1. aqueous-phase rupture of the Si–O linkage by H$_{3}$PO$_{4}$ in aluminum silicate modeled as the cluster Si(OH)$_{3}$-OAl(OH)$_{2}$(H$_{2}$O), 3 further explicit waters, etchant at 1 mol/L, associative path: ωB97M-V/SMD//B3LYP-D4 (remark: this method missed its lab check; the change with temperature is unreliable; the metal has fewer neighbors than in many solids, so may react far more easily than its film; the metal may hold too few waters; forms with a further bridge, which can be much lower, were left out) Gibbs energy of activation at 160 °C taken as the largest increase from the reactants or any preceding minimum 72.9 kJ/mol, common logarithm of the transition-state theory (TST) rate per bond per second in 1 molar etchant at 160 °C 4.2
2. combined attack of H$_{3}$PO$_{4}$(aq) and H$_{3}$O⁺(aq) that cleaves the Si–N bond in silicon nitride modeled as the cluster SiF$_{3}$-NHSiH$_{3}$, 3 further explicit waters, etchant at 1 mol/L, its parts already together, associative path: ωB97M-V/SMD//B3LYP-D4 (remark: this method missed its lab check; the change with temperature is unreliable; ωB97M-V's Si-N barriers are far below those from measured etch rates) Gibbs energy of activation at 160 °C taken as the largest increase from the reactants or any preceding minimum 70.5 kJ/mol, common logarithm of the transition-state theory (TST) rate per bond per second with 1 molar pre-associated etchant at 160 °C 4.5